Calculated properties

We ran optB86b-vdW on LuHfZr2 (Cmmm) and found that its ΔE_f is 0.08 eV/atom.
We ran vdW-DF3-opt2 on Hg₃Ti₂Hf (P4/mmm) and found that its ΔE_f is -0.04 eV/atom.